DFT results

[DFT (LDA)] trirutile MgBi2O6, (100) face, 7.3-Å-thick slab (remark: doubtful: it includes the strain energy of another functional's geometry): surface energy per unit area = 1.29 J/m^2
[DFT-PBEsol] rhombohedral ordered MnSe0.5Te0.5 (R3m, No. 160), (11-20) face, 4.2-Å-thick slab (remark: not the ground state): surface energy per unit area = 0.37 J/m^2
[DFT-PBEsol] rhombohedral GaAlNAs (R3m, No. 160), (11-20) face, 5.4-Å-thick slab (remark: doubtful: it includes the strain energy of another functional's geometry): surface energy per unit area = 0.64 J/m^2
[PET-OMat-S (machine-learned potential)] Hg2In (I4/mmm), (100) surface, 3.7 Å film: surface energy per unit area = 0.30 J/m^2
[PET-OMat-S (machine-learned potential)] rocksalt CsCl (Fm-3m, No. 225), (001) face, 10.4-Å-thick slab: surface energy per unit area = 0.09 J/m^2
[DFT-r2SCAN] orthorhombic GaAl2Sb3 (Imm2, No. 44), (010) face, 19.6-Å-thick slab (remark: doubtful: it includes the strain energy of another functional's geometry): surface energy per unit area = 0.68 J/m^2
[DFT-PBE] rhombohedral CuNbO3 (R-3c, No. 167), (11-20) face, 7.7-Å-thick slab (remark: doubtful: it includes the strain energy of another functional's geometry): surface energy per unit area = 0.73 J/m^2
[EAM (force field)] monoclinic NiFe (C2/m, No. 12), (100) face, 4.1-Å-thick slab: surface energy per unit area = 1.56 J/m^2
[rev-vdW-DF2] orthorhombic MgCuAl2 (Cmcm, No. 63), (001) face, 7.0-Å-thick slab (remark: doubtful: it includes the strain energy of another functional's geometry): surface energy per unit area = 1.50 J/m^2
[DFT-PBEsol] monoclinic FePd2Ni4 (C2/m, No. 12), (100) face, 8.5-Å-thick slab: surface energy per unit area = 2.18 J/m^2
[PBE+D3] wurtzite AlSb, (11-20) face, 8.7-Å-thick slab (remark: doubtful: it includes the strain energy of another functional's geometry): surface energy per unit area = 0.64 J/m^2
[DFT-PBE] monoclinic Ga2S3 (Cc), (010) surface, 9.8 Å film: surface energy per unit area = 0.41 J/m^2